Calculated properties

Formula & Case & Theory & Remark & e²qQ/h of ⁷³Ge [MHz] & Site spin magnetisation (Voronoi-cell integration) [electrons] \\
\hline
hexagonal GeO2 & F-F pair (F_O–F_O), charge -1, spin 1/2, about C1 symmetry, nucleus: Ge with 2 O at 1.82 Å, 1 F at 1.83 Å and 1 Ge at 2.67 Å, with the most spin & DD-PBE0 on HSE06 geometries & this charge is never the stable one & 60.6 & 0.299 \\